Computed values

orthorhombic TaWN2 in Imm2, #44
functional: r2SCAN
E_f: -0.78 eV/atom

rhombohedral TiCrCl6 in R3, #146, two-dimensional structure, 1 layer thick
functional: MACE-MPA-0 (machine-learned potential)
remark: doubtful: it includes the strain energy of another functional's geometry
E_f: -1.49 eV/atom

tetragonal Sr2HfSnO6 in I4/m, #87
functional: RPBE
remark: doubtful: it includes the strain energy of another functional's geometry
E_f: -2.63 eV/atom

trigonal ordered In0.25Ga0.75As in P3m1, #156
functional: PBE+D4
remark: doubtful: it includes the strain energy of another functional's geometry
E_f: -0.24 eV/atom

tetragonal ordered ZnS0.8Te0.2 in I-4m2, #119
functional: PBEsol
E_f: -0.69 eV/atom

orthorhombic ZnCdHg8S10 in C222, #21
functional: PET-MAD-S 1.6+D3(BJ) (machine-learned potential)
E_f: -0.40 eV/atom

orthorhombic silver aluminum oxide (AgAlO2) in Pna2_1, #33
functional: PBEsol
E_f: -1.92 eV/atom

rhombohedral ordered Zr0.5Ti0.5N in R-3m, #166
functional: PBE
E_f: -1.71 eV/atom